Computed values

We ran r²SCAN+rVV10 on HfCl4 adsorbed on GaAs(100)-(2×2), ending in As-S pairs (coverage 0.78 per nm², intact) and found that its minimum Hf-S distance between adsorbate Hf and surface S is 2.92 Å and its largest Hf-Cl bond length change upon adsorption is 0.051 Å.